Q: What does PBEsol on r²SCAN+rVV10 geometries give for a free-standing (001) film of 6 cation layers cut from monoclinic (P21/c) ZrO2 (2×1 cell, bare, doped with 1 Zn for Zr and 1 O vacancy per 54 Å² cell, dopants in the second cation layer) (remark: the same calculation in r2SCAN+rVV10 missed its lab check; the doped film is only metastable with the dopants in the middle)?
A: The segregation energy from the film's middle (negative if favorable) is -0.561 eV per Zn.